crystal & case & theory & remark & 3D migration barrier [eV] \\
\hline
SiC & Al diffusing interstitially, 3C, q=+3 & RPA+ on HSE06's orbitals & this method missed its lab check & 3.08 \\